| compound | case | functional | remark | solution energy at the saddle point of the lowest-barrier hop, relative to bulk In [eV] |
|---|---|---|---|---|
| indium interstitial in amorphous TiB2 | initially placed in the largest voids and relaxed, averaged over sites | PBEsol on r2SCAN geometries | the same calculation in r2SCAN missed its lab check; a learned potential made the glass; an estimate, as the glass settled further at some sites; some hops end in hardly any well; the glass settled further at some sites; single hops understate the barrier to diffusion | 4.44 |